Computed values

Al0.6875Ga0.3125N/Al0.9375Ga0.0625N on Al0.5Ga0.5N(10−10)
functional: HSE06+SOC
conduction-band edge of Al0.9375Ga0.0625N above that of Al0.6875Ga0.3125N: 0.355 eV
calculated bandgap of Al0.6875Ga0.3125N: 4.64 eV
calculated bandgap of Al0.9375Ga0.0625N: 5.28 eV

In0.375Ga0.625As0.8125Sb0.1875–In0.125Al0.5625Ga0.3125As0.375Sb0.625 heterointerface (substrate: InP(001))
functional: HSE06+SOC
conduction-band edge of In0.125Al0.5625Ga0.3125As0.375Sb0.625 above that of In0.375Ga0.625As0.8125Sb0.1875: 0.929 eV
valence-band edge of In0.375Ga0.625As0.8125Sb0.1875 above that of In0.125Al0.5625Ga0.3125As0.375Sb0.625: -0.140 eV
calculated bandgap of In0.375Ga0.625As0.8125Sb0.1875: 0.505 eV
calculated bandgap of In0.125Al0.5625Ga0.3125As0.375Sb0.625: 1.29 eV

GaSb0.5As0.5–Al0.75In0.25As heterointerface (substrate: In0.15Ga0.85As(001))
functional: HSE06+SOC
conduction-band edge of Al0.75In0.25As above that of GaSb0.5As0.5: 0.0998 eV
valence-band edge of GaSb0.5As0.5 above that of Al0.75In0.25As: 0.948 eV
calculated bandgap of GaSb0.5As0.5: 0.844 eV
calculated bandgap of Al0.75In0.25As: 1.89 eV

Ga0.5In0.5As–AlSb0.3125As0.6875 heterointerface (substrate: AlAs(001))
functional: HSE06+SOC
conduction-band edge of AlSb0.3125As0.6875 above that of Ga0.5In0.5As: 0.432 eV
valence-band edge of Ga0.5In0.5As above that of AlSb0.3125As0.6875: 0.124 eV
calculated bandgap of Ga0.5In0.5As: 0.767 eV
calculated bandgap of AlSb0.3125As0.6875: 1.32 eV